DFT results

We ran AM05 on In₅GaAsPSb₄ (Cm) (remark: doubtful: it includes the strain energy of another functional's geometry) and found that its energy of mixing from In5GaAs2Sb4 and In5GaP2Sb4 in the Cm structure is -0.094 meV/atom.